DFT results

With HSE, we obtain for Al_{Hg} in trigonal mercury telluride [P3_221] (site fraction 1/12) a calculated energy separation between the highest filled and lowest empty states of 0.000 eV.

With r²SCAN, we obtain for orthorhombic Cd2 Mg1 Se2 Te1 [Cmc2_1] a ΔE_f of -0.91 eV atom⁻¹.

Calculations on Cd_{Ga} (site 4 of 4) in rhombohedral Al2 B1 Ga4 P7 [R3m] (site fraction 1/16) with LDA (remark: doubtful: the moment doesn't fit the electron count, so bands are partly filled on this k-mesh) yield a total spin moment per cell of 0.555 μ_B and a largest atomic spin magnetic moment of 0.140 μ_B.

With LDA, we obtain for neutral H_{i} in monoclinic Sc1 Zr4 [C2/m] (simulation box of 30 atoms) a density of states within about 0.4 eV of the Fermi energy of 1.443 states/eV per atom.

Calculations on rhombohedral C1 Ge3 Si3 Sn1 [R3m] with PET-OMat-S (machine-learned potential) yield a Voigt–Reuss–Hill shear modulus of 52.35 GPa, a Hill-averaged Young's modulus of 128.3 GPa, a stiffness matrix element C11 of 154.1 GPa, a stiffness matrix element C12 of 42.49 GPa, a stiffness matrix element C13 of 34.04 GPa and a stiffness matrix element C33 of 172.0 GPa.

With PET-OMAD-S (machine-learned potential), we obtain for Hg_{Al} in cubic trititanium aluminide [Pm-3n] (site fraction 1/8) a substitutional energy of 0.02 eV.

Calculations on tetragonal Fe1 La1 P2 Ru1(1 0 0) surface [I-4m2] (film thickness 9.8 Å) with LDA (remark: doubtful: it includes the strain energy of another functional's geometry) yield a surface energy σ of 1.99 J/m2.

With r²SCAN, we obtain for HfRh6Al5 [Cmmm] a ΔE_f of -1.12 eV atom⁻¹.

With BEEF-vdW, we obtain for neutral He_{i} in hexagonal Al3 Ni1 Y3 Zn2 [P-62m] (27 atoms per supercell, pure elements as reference) (remark: doubtful: it includes the strain energy of another functional's geometry) a formation energy of 2.29 eV.

With HSE, we obtain for a sheet of WO2Cl2 a calculated widest band gap in the vicinity of the Fermi level of 3.151 eV and a calculated energy separation between the highest filled and lowest empty states of 3.151 eV.

With SevenNet-l3i5+D3(BJ) (machine-learned potential), we obtain for tetragonal Cd2 Hg2 S5 Zn1(1 0 0) surface [I-4m2] (film thickness 8.1 Å) a surface energy σ of 0.47 J/m2.

Calculations on tetragonal Ir2 Sc3 Zn1(1 0 1) surface [P4/mmm] (film thickness 6.1 Å) with GGA-PBEsol yield a surface energy σ of 2.10 J/m2.